First-principles data

Ti2FeCoSi (space group #8) was studied in r²SCAN, where its crystallographic density Dx equals 6.06 g/cm^3, its ΔE vs. competing phases equals 66 meV atom⁻¹, its crystal binding energy relative to isolated atoms equals 5.20 eV/atom and its N(EF) equals 0.64 per eV per atom.
GaSnTe (space group #166) was studied in r2SCAN+rVV10, where its crystallographic density Dx equals 5.44 g/cm^3, its ΔE vs. competing phases equals 78 meV atom⁻¹, its crystal binding energy relative to isolated atoms equals 3.20 eV/atom and its N(EF) equals 0.05 per eV per atom.